Formula & Theory & Remark & Forward activation barrier from the adsorbed reactant [eV] \\
\hline
ring-opening reaction of cyclo[C(CH$_{3}$)(O)CHCHCHCH]* to adsorbed CH$_{3}$C(O)CHCHCHCH over Ru(0001) & optB88-vdW//rev-vdW-DF2 & the same calculation in rev-vdW-DF2 missed its lab check & 0.67 \\
CH$_{2}$CH* → CH$_{2}$C* + H* on Mo(111) & r2SCAN+rVV10//rev-vdW-DF2 & the same calculation in rev-vdW-DF2 missed its lab check & 0.33 \\
the reaction CH3NHC* → CH2NHC* + H* on Ir(111) & optB88-vdW//rev-vdW-DF2 & the same calculation in rev-vdW-DF2 missed its lab check & 1.02 \\
ligand detachment step Al(N(CH$_{3}$)$_{3}$)(a) → Al(a) + N(CH$_{3}$)$_{3}$(a) on the Rh(111) slab & rev-vdW-DF2 & this method missed its lab check & 1.11 \\
H loss from SiHCH3* to give SiCH3* and H* on Si-terminated C49-TiSi2(021) (a axis shortest, b axis longest) & RPBE//rev-vdW-DF2 & - & 0.24 \\